Calculated properties

We ran harmonic transition-state theory on r2SCAN+rVV10//rev-vdW-DF2 on the reaction NiCl2* + SiI3* → NiCl* + SiClI3* on Ni-terminated δ-Ni2Si(100) (axes b < a < c) (remark: the same calculation in rev-vdW-DF2 missed its lab check on barriers; the path may rise further; only an estimate, as no saddle converged; further bonds break past the saddle) and found that its log10 of the forward rate constant in site⁻¹ s⁻¹ at 200 °C and unit coverages is -1.5, its log10 of the forward rate constant in site⁻¹ s⁻¹ at 300 °C and unit coverages is 1.1, its log10 of the forward rate constant in site⁻¹ s⁻¹ at 400 °C and unit coverages is 2.9 and its log10 of the reverse rate constant in s⁻¹ at 300 °C, per site at unit coverages is 13.1. When an isolated pair of neutral Ir atoms (lowest electronic state found, head-on collision, by centre-of-mass energy) is calculated with scalar-relativistic r2SCAN (remark: not checked against measurements), the minimum interatomic separation R_min in a collision at 1000 eV is 0.775 Å and the minimum interatomic separation R_min in a collision at 3000 eV is 0.587 Å.